Calculated properties

Q: What does G0W0@r²SCAN + r²SCAN relaxation energies give for Ce at the Si position (CeSi) in α-quartz silicon dioxide (P3221, No. 154) (remark: less sure for a partly filled d or f shell; a charge may not be stable; an unsure finite-size correction; the carriers may be the host's own; the host's gap may be too narrow; a doubtful quasiparticle; not converged with the cell's size; not checked against measurements)?
A: The (1+/2+) defect level above the top of the valence band is 0.54 eV.

Q: What does PBE0-D3(BJ) give for the gas-phase reaction SiH3(NMe2) → SiH3 + NMe2 (remark: not checked against measurements)?
A: The bond dissociation enthalpy (BDE) at 298 K is 354.1 kJ/mol and the entropy of reaction, ΔS_rxn (T = 298 K, P = 1 bar) is 170 J/(mol K).

Q: What does HSE06 ΔSCF on r²SCAN geometries give for a Zn atom (neighbours O at 1.94, 1.97 and 2.03 Å; H at 1.67 Å; nearest metal Zn at 2.78 Å; 1.67 Å from the defect) at an O vacancy holding two H (charge +2; as one H on metal and a hydroxyl; the missing O was bonded to 4 Zn; nearest metals Zn at 2.0 Å, Zn at 2.3 Å, Zn at 2.3 Å, Zn at 2.3 Å and Zn at 3.5 Å) in amorphous In-Ga-Zn oxide (In:Ga:Zn = 1:1:4) (remark: not checked against measurements; a learned potential made the glass; without the cell's charged background, about 0.2 eV higher per unit of positive charge)?
A: The core-electron binding energy shift ΔCEBE of Zn 2p from the Zn mean in the defect-free film is 0.27 eV.

Task: estimate the HSE06 on r²SCAN geometries result for a Zn atom (bonded to 3 O; 3.35 Å from the defect) at interstitial H (charge +1; as a hydroxyl; nearest metals In at 2.6 Å, Zn at 2.7 Å, Zn at 2.7 Å, Zn at 2.7 Å and Ga at 3.3 Å) in low-density amorphous structure of InGaZnO4 at 5.24 grams per cubic centimetre (remark: such values missed their lab check; a learned potential made the glass).
Answer: nuclear quadrupole coupling constant C_Q of ⁶⁷Zn 53.2 MHz

Task: estimate the harmonic transition-state theory on rev-vdW-DF2 result for the reaction RuF* → Ru* + F* on Ru(0001) precovered with 9.8 NH per nm² (lateral cell area: 1.02 nm²) (remark: this method missed its lab check on clean surfaces' barriers; the barrier may be too high, as the path starts above the reactants' lowest state).
Answer: log₁₀ of the forward rate constant kf (s⁻¹) at 200 °C -3.7, log₁₀ of the forward rate constant kf (s⁻¹) at 300 °C -0.8 and log₁₀ of the forward rate constant kf (s⁻¹) at 400 °C 1.2

Task: estimate the r2SCAN result for an O atom (bonded to 3 In; 2.67 Å from the defect) at interstitial H (charge +1; as a hydroxyl; nearest metals In at 2.5 Å, In at 2.7 Å, In at 2.7 Å, In at 2.9 Å and In at 3.2 Å) in amorphous In-Ga mixed oxide with a molar In-to-Ga ratio of 3:1 (remark: such values missed their lab check; a learned potential made the glass).
Answer: ¹⁷O quadrupole coupling constant (C_Q) 4.09 MHz and EFG asymmetry parameter η 0.43

Task: estimate the scalar-relativistic PBE0 result for a single gas-phase pair of neutral Ca and In atoms (lowest electronic state found, relative to the separated-atom limit) (remark: not checked against measurements).
Answer: pair interaction energy at an interatomic distance of 2 Å 4.297 eV, pair interaction energy at an interatomic distance of 2.2 Å 1.957 eV, pair interaction energy at an interatomic distance of 2.4 Å 0.720 eV, pair interaction energy at an interatomic distance of 2.6 Å 0.134 eV and pair interaction energy at an interatomic distance of 2.8 Å -0.306 eV

Task: estimate the PBEsol + defect scattering theory result for Cu at the Mo position (CuMo) in Mo3Si (trimolybdenum silicide) (Pm-3n, No. 223) (remark: not checked against measurements).
Answer: residual resistivity per atomic percent in the dilute limit 25.5 μΩ cm per at.%